Pb2ZrTiO6 in P4mm
functional: DFT (PBE)
formation energy per atom: -2.39 eV/atom

SrPbHfTiO6 in I-4, tetragonal
functional: SevenNet-0 (machine-learned potential)
formation energy per atom: -2.88 eV/atom

Pt6TaGeSi in P-6, hexagonal
functional: DFT (r2SCAN)
remark: doubtful: it includes the strain energy of another functional's geometry
formation energy per atom: -0.44 eV/atom

Sc2O3 in R-3c
functional: DFT (PBE)
formation energy per atom: -3.51 eV/atom
experiment: Sc2O3 (Ia-3): formation enthalpy -1908.7 kJ/mol (298 K)

TiPdSi2 in Pmc21, orthorhombic
functional: DFT (PBE)
formation energy per atom: -0.49 eV/atom

GeC3Si12 in I-4m2, tetragonal
functional: DFT (PBEsol)
formation energy per atom: 0.26 eV/atom

InGa4PSb4 in Cm, monoclinic
functional: SevenNet-0 (machine-learned potential)
formation energy per atom: -0.15 eV/atom

TiNbC2 in R-3m, rhombohedral
functional: DFT (PBEsol)
formation energy per atom: -0.81 eV/atom

GeSb2Te4 in R3m, rhombohedral
functional: DFT-LDA
remark: doubtful: it includes the strain energy of another functional's geometry
formation energy per atom: -0.09 eV/atom
experiment: GeSb2Te4 (layered tetradymite-like, R-3m): formation enthalpy -79.14 kJ/mol, or -0.1172 eV/atom (298 K, silver-saturated, extrapolated from 455-505 K, EMF of galvanic cells)

AlGaP2 in Cm
functional: DFT (PBEsol)
formation energy per atom: -0.49 eV/atom

CdO in F-43m
functional: PBE+D3
formation energy per atom: -1.07 eV/atom
experiment: CdO (NaCl structure, Fm-3m): formation enthalpy -61 kcal/mol

VNbSe5 in P2/m, monoclinic
functional: DFT (PBEsol)
formation energy per atom: -0.32 eV/atom